Formula; System; Method; Remark; Result
bare Si(001)-2×1 surface; "reaction Si2Cl6(g) → SiCl3* + SiCl3* (dissociative adsorption; the two halves go to the two atoms of one dimer) at whichever two nearby dimer atoms give the lowest path (bare Si and bare Si), surface cell area 2.36 nm²"; HSE06-D3(BJ)//r2SCAN+rVV10; not checked against measurements; reaction energy relative to the separated reactants -3.28 eV
the reaction CH2C(O)CHC(C)O* → CH2C(O)CHCO* + C* on Ru(10-11); -; RPBE//rev-vdW-DF2; not checked against measurements; reaction energy for separately adsorbed reactants and products -0.88 eV
OSG network (SiCOH) of composition Si22C22O33H66 with as many CH3 groups as silicon atoms; reaction Si-CH3 + H2 → Si-H + CH4 of one molecule with one Si-CH3 bond, one bond chosen for a low TS, 1.85 Å long, coordination 2 O + 2 C at the attacked Si and 3 H + 1 Si at the leaving C, angles to the bond at that C 111°, 111°, 113°; PBE0-D3(BJ) on r2SCAN+rVV10 geometries; "the same calculation in r2SCAN+rVV10 missed its lab check on reaction energies; the glass is a bond-switching model"; E(reacted glass) + E(gas-phase by-product) − E(pristine glass) − E(gas-phase reactant) -0.06 eV
bond scission in COH* to give OH* and C* on the C49-TiSi2(021) slab terminated by Si atoms (bulk cell with a < c < b); -; RPBE//rev-vdW-DF2; not checked against measurements; reaction energy for separately adsorbed reactants and products -1.73 eV
C2H4(ads) → CH2CH(ads) + H(ads) on Al-terminated θ-phase CuAl2(001); -; optB88-vdW//rev-vdW-DF2; not checked against measurements; reaction energy for separately adsorbed reactants and products 0.02 eV
reaction CN* → C* + N* on Ni-terminated δ-Ni2Si(100) (axes b < a < c); -; optB88-vdW//rev-vdW-DF2; not checked against measurements; reaction energy for separately adsorbed reactants and products 1.59 eV
scission of HN(CH3)2* into N(CH3)2* and H* on the (011) face of PtSi terminated by Si (axes b < a < c); -; rev-vdW-DF2; not checked against measurements; reaction energy for separately adsorbed reactants and products -0.39 eV
reaction BC* → B* + C* on Si-terminated MnP-type RhSi(011) (axes b < a < c); -; optB88-vdW//rev-vdW-DF2; not checked against measurements; reaction energy for separately adsorbed reactants and products 1.13 eV